First-principles data

- bare W(110), MoOCl4 adsorbed on a full inhibitor layer of (dimethylamino)trimethylsilane (bound by SiMe3(NMe2) → SiC5H14N* + ½ H2; 2.0 per nm²), 1.48 nm² cell, gas at 10 Pa: transition-state theory on rev-vdW-DF2//r2SCAN+rVV10 (remark: not checked against measurements; the inhibitors move aside, over an unknown barrier; with estimated vibrations) log₁₀ of the equilibrium fractional surface coverage of the undissociated molecule at 400 °C, reactions excluded 0.0
- amorphous SiO2 with 4.1 OH per 100 Å² of surface, bis(cyclopentadienyl)ruthenium adsorbed on a full inhibitor layer of bis(dimethylamino)dimethylsilane (bound by SiMe2(NMe2)2 + H* → SiC4H12N* + C2H7N; 2.1 per nm²), surface cell area 1.45 nm², p = 10 Pa: transition-state theory on optB88-vdW//r2SCAN+rVV10 (remark: not checked against measurements; one patch of a glass that a learned potential made; the slab has a lower form; with estimated vibrations) log₁₀ of the equilibrium fractional surface coverage of the undissociated molecule at 250 °C, reactions excluded -3.7
- clean Ru(0001), tricarbonyl(1,3-cyclohexadiene)ruthenium adsorbed on a full inhibitor layer of butanethiol (bound by BuSH → C4H9S* + ½ H2; 5.7 per nm²), surface cell area 1.57 nm², p = 10 Pa: transition-state theory on optB88-vdW//r2SCAN+rVV10 (remark: not checked against measurements; with estimated vibrations) log₁₀ of the equilibrium fractional surface coverage of the undissociated molecule at 250 °C, reactions excluded -9.1
- amorphous Al2O3 with 7.2 OH per nm², MoOCl4 adsorbed on a full inhibitor layer of aniline (bound by aniline + OH* → C6H6N* + H2O; 4.5 per nm²), less one molecule per cell,, 1.11 nm² cell, gas at 10 Pa: transition-state theory on rev-vdW-DF2//r2SCAN+rVV10 (remark: not checked against measurements; one patch of a glass that a learned potential made; the slab has a lower form; with estimated vibrations) log₁₀ of the equilibrium fractional surface coverage of the undissociated molecule at 400 °C, reactions excluded -6.9
- hydroxylated monoclinic ZrO2(-111), with 4.5 bridging OH per nm², Mo(C6H6)2 adsorbed, 1.33 nm² cell, gas at 10 Pa: transition-state theory on optB88-vdW//r2SCAN+rVV10 (remark: not checked against measurements; a structure isn't fully relaxed) log₁₀ of the equilibrium fractional surface coverage of the undissociated molecule at 250 °C, reactions excluded -4.2
- clean Pt(111), tricarbonyl(trimethylenemethane)ruthenium adsorbed on a full inhibitor layer of (dimethylamino)trimethylsilane (bound by SiMe3(NMe2) → SiC5H14N* + ½ H2; 1.8 per nm²), less one molecule per cell,, surface cell area 1.67 nm², p = 10 Pa: transition-state theory on optB88-vdW//r2SCAN+rVV10 (remark: not checked against measurements; with estimated vibrations) log₁₀ of the equilibrium fractional surface coverage of the undissociated molecule at 250 °C, reactions excluded 0.0
- amorphous Si3N4 film surface with NH2 and NH site densities of 4.3 and 4.3 nm⁻², respectively, MoCl5 adsorbed on a full inhibitor layer of butanoic acid (bound by nPrCOOH + NH2* → C4H7O2* + NH3; 4.3 per nm²), less one molecule per cell,, surface cell area 1.16 nm², p = 10 Pa: transition-state theory on optB88-vdW//r2SCAN+rVV10 (remark: not checked against measurements; one patch of a glass that a learned potential made; the slab has a lower form; with estimated vibrations) log₁₀ of the equilibrium fractional surface coverage of the undissociated molecule at 400 °C, reactions excluded -7.1
- amorphous HfO2 with 6.7 OH per 100 Å² of surface, MoCl5 adsorbed on a full inhibitor layer of aniline (bound by aniline + OH* → C6H6N* + H2O; 4.2 per nm²), less one molecule per cell,, surface cell area 1.19 nm², p = 10 Pa: transition-state theory on r2SCAN+rVV10 (remark: not checked against measurements; one patch of a glass that a learned potential made; with estimated vibrations) log₁₀ of the equilibrium fractional surface coverage of the undissociated molecule at 400 °C, reactions excluded -1.6
- bare C54-TiSi2(001), HfCl4 adsorbed, 1.57 nm² cell, gas at 10 Pa: transition-state theory on rev-vdW-DF2//r2SCAN+rVV10 (remark: not checked against measurements; the slab has a lower form) log₁₀ of the equilibrium fractional surface coverage of the undissociated molecule at 250 °C, reactions excluded 0.0
- amorphous Ta2O5 with 4.7 OH per 100 Å² of surface, bis(ethylcyclopentadienyl)ruthenium adsorbed on a full inhibitor layer of trimethoxy(propyl)silane (bound by Si(nPr)(OMe)3 + H* → SiC5H13O2* + CH4O; 1.6 per nm²), less one molecule per cell,, surface cell area 1.27 nm², p = 10 Pa: transition-state theory on optB88-vdW//r2SCAN+rVV10 (remark: not checked against measurements; one patch of a glass that a learned potential made; the slab has a lower form; with estimated vibrations) log₁₀ of the equilibrium fractional surface coverage of the undissociated molecule at 250 °C, reactions excluded -2.3
- clean (100)-oriented TiN surface, tetrakis(dimethylamido)molybdenum adsorbed on a full inhibitor layer of butanethiol (bound by BuSH → C4H9S* + ½ H2; 5.6 per nm²), surface cell area 1.78 nm², p = 10 Pa: transition-state theory on rev-vdW-DF2//r2SCAN+rVV10 (remark: not checked against measurements; the reference layer relaxed to a lower form; with estimated vibrations) log₁₀ of the equilibrium fractional surface coverage of the undissociated molecule at 250 °C, reactions excluded -10.2
- amorphous WO3, OH coverage 4.1 nm⁻² (native WOx model), tricarbonyl(trimethylenemethane)ruthenium adsorbed on a full inhibitor layer of (dimethylamino)trimethylsilane (bound by SiMe3(NMe2) + H* → SiC3H9* + C2H7N; 2.7 per nm²), surface cell area 1.46 nm², p = 10 Pa: transition-state theory on rev-vdW-DF2//r2SCAN+rVV10 (remark: not checked against measurements; one patch of a glass that a learned potential made; with estimated vibrations) log₁₀ of the equilibrium fractional surface coverage of the undissociated molecule at 250 °C, reactions excluded -10.4
- clean Cu(111), HfCl4 adsorbed on a full inhibitor layer of methanesulfonic acid (bound by MeSO3H → CH3SO3* + ½ H2; 5.4 per nm²), surface cell area 1.48 nm², p = 10 Pa: transition-state theory on optB88-vdW//r2SCAN+rVV10 (remark: not checked against measurements; the reference layer relaxed to a lower form; with estimated vibrations) log₁₀ of the equilibrium fractional surface coverage of the undissociated molecule at 250 °C, reactions excluded -2.1
- clean Mo(110), MoCl5 adsorbed on a full inhibitor layer of p-toluidine (bound by toluidine → C7H8N* + ½ H2; 2.0 per nm²), surface cell area 1.54 nm², p = 10 Pa: transition-state theory on optB88-vdW//r2SCAN+rVV10 (remark: not checked against measurements; the adsorbed precursor is ionized, so this holds only at about one per cell; with estimated vibrations) log₁₀ of the equilibrium fractional surface coverage of the undissociated molecule at 400 °C, reactions excluded 0.0
- amorphous TiO2 with 4.1 OH per nm², TiCl4 adsorbed on a full inhibitor layer of aniline (bound by aniline + OH* → C6H6N* + H2O; 2.7 per nm²), less one molecule per cell,, 1.46 nm² cell, gas at 10 Pa: transition-state theory on r2SCAN+rVV10 (remark: not checked against measurements; one patch of a glass that a learned potential made; with estimated vibrations) log₁₀ of the equilibrium fractional surface coverage of the undissociated molecule at 250 °C, reactions excluded 0.0